First-principles data

Au1 Cr4 In1 S8 (space group F-43m), neutral gold antisite on the chromium site (Au_Cr), 28-atom cell, from the pure elements; DFT-HSE06 (remark: doubtful: it includes the strain energy of another functional's geometry); formation energy: 4.12 eV
Ag4InBi (space group F-43m), neutral Ag-on-In antisite, 24-atom cell, from the pure elements; N12; formation energy: 0.52 eV
Ge1 Si1 Sn2 (space group Pm), neutral tin self-interstitial (Sn_i), 24-atom cell, from the pure elements; PET-OMat-S (machine-learned potential); formation energy: 1.84 eV
Ba3 Mg4 Sr1 (space group P4/mmm), neutral hydrogen interstitial defect (H_i), 32-atom cell, from the pure elements; r2SCAN+rVV10+SOC (remark: doubtful: it includes the strain energy of another functional's geometry); formation energy: -0.54 eV
As2 Cu2 Hf1 (space group P-3m1), neutral copper antisite on the hafnium site (Cu_Hf), 30-atom cell, from the pure elements; DFT-PBEsol; formation energy: 3.31 eV
L12 UPb3, neutral uranium vacancy defect (Vac_U), 32-atom cell, U-rich; DFT-r2SCAN (remark: not the ground state); formation energy: -1.92 eV
Sc4PtAu3 (space group Pmmm), neutral Au vacancy (8-fold site), 32-atom cell, from the pure elements; r2SCAN+rVV10; formation energy: 1.88 eV
As3 In7 N1 P3 (space group Imm2), neutral arsenic antisite on the phosphorus site (As_P) (site 1 of 3), 28-atom cell, from the pure elements; DFT-r2SCAN; formation energy: 0.01 eV
Bi2 S2 Sb4 Te7 (space group P3m1), neutral antimony antisite on the sulfur site (Sb_S) (6-fold site), 45-atom cell, from the pure elements; vdW-DF-cx (remark: doubtful: it includes the strain energy of another functional's geometry); formation energy: 1.82 eV
MgSc2Al9 (space group P4/mmm), neutral Al-on-Sc antisite, 48-atom cell, from the pure elements; DFT-r2SCAN; formation energy: 2.43 eV
Al3 As2 Ga1 P2 (space group R3m), neutral copper interstitial defect (Cu_i), 32-atom cell, from the pure elements; DFT-PBEsol; formation energy: 1.73 eV
Al3 As6 B1 Ga2 (space group Cm), neutral boron vacancy defect (Vac_B), 72-atom cell, from the pure elements; DFT-HSE06 (remark: doubtful: it includes the strain energy of another functional's geometry); formation energy: 1.84 eV